{"compound": "Ir", "space_group": "Fm-3m", "system": "random distribution of V on the Ir sublattice, 2.9 per 100 lattice sites", "method": "PBEsol", "minimum V–V nearest-neighbor distance [Å]": 2.80, "smallest separation between any vanadium atom and its nearest iridium neighbour [Å]": 2.62, "minimum Ir–Ir nearest-neighbor distance [Å]": 2.63}